HSE06 on r2SCAN geometries predicts that an O atom (bonded to 2 In and 2 Zn; 3.61 Å from the defect) at interstitial H (charge +1; as a hydroxyl; nearest metals Ga at 2.4 Å, In at 2.6 Å, Zn at 2.7 Å, Zn at 2.7 Å and Ga at 2.9 Å) in a-InGaZnO4 obtained at a quenching rate of 3 K ps⁻¹ (remark: such values missed their lab check; a learned potential made the glass) has a ¹⁷O quadrupole coupling constant (C_Q) of -3.07 MHz.